DFT results

Q: What does r2SCAN give for Mg2V2O7 in C2/c?
A: The me* (DOS) is 7.7 m0, the conduction band effective density of states Nc at room temperature is 5.4e+20 per cm³, the energy separation to the next conduction band is 0.02 eV, the effective hole mass is 7.9 m0, the density-of-states mass md* for holes is 6.8 m0 and the effective density of states in the valence band at room temperature is 4.4e+20 per cm³.

Q: What does r2SCAN+rVV10 give for RbRe3Br10 in C2/m?
A: The calculated direct gap Eg,dir with spin-orbit coupling included is 1.03 eV.